DFT results

crystal & symmetry & system & theory & remark & result \\
\hline
orthorhombic Ag2ZnGeS4 (110) surface & #31 & 10.2 Å thick & HSE03 & - & conduction band minimum below the vacuum level 3.73 eV \\
hexagonal ErH3O3 & #176 & - & GGA-PBEsol & not the ground state & maximum atom-resolved spin moment 2.893 μ_B \\
NbO2I & Pnma & sheet, 1 layer & HSE06+D3(BJ) & - & ionization energy 6.28 eV \\
alpha-hafnium diantimonide (010) surface & - & 3.7 Å thick & MACE-MPA-0 (machine-learned potential) & - & specific surface energy 0.70 J/m² \\